Simulation summary

| Compound | Symmetry | Theory | Remark | Result |
|---|---|---|---|---|
| cubic KCaIrH6 | No. 216 | r2SCAN | - | first-neighbor distance r(Ir–H) 1.67 Å; first-neighbor distance r(Ca–H) 2.67 Å; first-neighbor distance r(K–H) 2.67 Å |
| orthorhombic InGaP2S8 | No. 16 | r²SCAN+rVV10 | elastically unstable | 44 component of the elastic stiffness tensor in Voigt notation 1.7 GPa; 55 component of the elastic stiffness tensor in Voigt notation 5.4 GPa; 66 component of the elastic stiffness tensor in Voigt notation -0.9 GPa |
| SrYbI4 | P2/m | r²SCAN+rVV10 | - | E_hull 16 meV atom⁻¹; cohesive energy per atom 3.49 eV per atom; density ρ 5.01 g/cm3; E_form (SOC) -1.790 eV per atom |
| Nd2Re3Si5 | P4/mnc | r2SCAN | - | 5d orbital population per Nd atom (occupied states) 2.4; E_F-referenced center of mass of the occupied Nd 5d partial DOS -2.84 eV; 5d orbital population per Re atom (occupied states) 6.2; E_F-referenced center of mass of the occupied Re 5d partial DOS -2.64 eV; 3p orbital population per Si atom (occupied states) 2.7; E_F-referenced center of mass of the occupied Si 3p partial DOS -3.85 eV |
| TiCo2Au | P4/mmm | r2SCAN | - | density of states at the Fermi level 0.36 per eV per atom |
| triclinic Cd(PF6)Cl | No. 1 | r²SCAN+rVV10 shifted to the HSE06 gap | - | long-wavelength index of refraction 1.55; high-frequency dielectric constant 2.41; index of refraction at 589 nm 1.57; birefringence Δn at long wavelengths 0.133; Δn(589 nm) 0.147; V_d 54 |
| orthorhombic Cu2InSn | No. 25 | r2SCAN | - | mean atoms-in-molecules (AIM) charge on Cu -0.20 e; mean atoms-in-molecules (AIM) charge on In 0.25 e; mean atoms-in-molecules (AIM) charge on Sn 0.14 e |
| orthorhombic Mo2NiRh | No. 59 | r2SCAN | - | mean atoms-in-molecules (AIM) charge on Mo 0.57 e; mean atoms-in-molecules (AIM) charge on Ni -0.37 e; mean atoms-in-molecules (AIM) charge on Rh -0.77 e |
| cubic Fr2NaPuAt6 | No. 225 | r²SCAN+rVV10 | - | formation energy from the elements -1.32 eV per atom |
| monoclinic AgGa2Sn | No. 15 | r2SCAN | - | smallest gallium–gallium separation d_min 2.67 Å; first-neighbor distance r(Ag–Ga) 2.69 Å; first-neighbor distance r(Ga–Sn) 2.88 Å |
| Rb4La3BiS8 | R-3m | r²SCAN+rVV10 | - | volume 29.8 Å^3/atom |
| trigonal CsYCr2O8 | No. 164 | HSE06 | - | calculated energy band gap 4.00 eV |